First-principles data

When Mg2Zn2S3Se [P3m1] (on the lattice of Cd2Zn2S3Se) is calculated with SevenNet-l3i5 (machine-learned potential), the second-order elastic constant C44 is 17.81 GPa, the ν_VRH is 0.292, the vL (polycrystal) is 4.841 km/s, the polycrystalline transverse sound velocity is 2.622 km/s and the Debye temperature derived from elastic moduli is 302.0 K.